* beryllium cadmium telluride (BeCd₄Te₅) (space group Imm2), (100)-oriented surface, 6.7 Å slab: r²SCAN surface energy per unit area 0.28 J/m2
* intermetallic Sc₄PtNi₂Au (10-10) surface (space group R-3m), 3.9 Å slab: PBEsol surface energy per unit area 1.55 J/m2
* intermetallic MgTiIrPt (100) surface (space group I-4m2), 10.3 Å slab: SevenNet-l3i5 (machine-learned potential) surface energy per unit area 1.35 J/m2
* intermetallic TiCoPtGa (100) surface (space group I-4m2), 5.8 Å slab: LDA (remark: doubtful: it includes the strain energy of another functional's geometry) surface energy per unit area 2.67 J/m2
* strontium iridium copper silicide (Sr₂Ir₂CuSi₃) (space group Amm2), (010)-oriented surface, 6.3 Å slab: LDA (remark: doubtful: it includes the strain energy of another functional's geometry) surface energy per unit area 1.69 J/m2
* cesium scandium sulfide (CsScS₂) (space group R3m), (11-20)-oriented surface, 5.7 Å slab: r²SCAN+rVV10+SOC surface energy per unit area 0.66 J/m2
* beryllium cadmium tin arsenide (BeCdSn₂As₄) (space group I-4), (100)-oriented surface, 11.6 Å slab: PET-OMat-S+D3(BJ) (machine-learned potential) surface energy per unit area 0.84 J/m2
* IrAl2 (space group P-62m), (10-10) surface, 18.4 Å film: r²SCAN surface energy per unit area 2.00 J/m2
* intermetallic Ru₂CoCu (11-20) surface (space group P-6m2), 6.5 Å slab: PET-OMat-S (machine-learned potential) surface energy per unit area 2.43 J/m2
* zirconium oxide (Zr₃O) (space group R-3c), (10-10)-oriented surface, 6.5 Å slab: HSE06 (remark: doubtful: it includes the strain energy of another functional's geometry) surface energy per unit area 1.94 J/m2
* Pb₄Se₂SnTe₃ (010) surface (space group C2/m), 6.7 Å slab: HISS (remark: doubtful: it includes the strain energy of another functional's geometry) surface energy per unit area 0.48 J/m2
* Li2O (space group P42/mnm), (001) surface, 10.7 Å film: r²SCAN surface energy per unit area 1.30 J/m2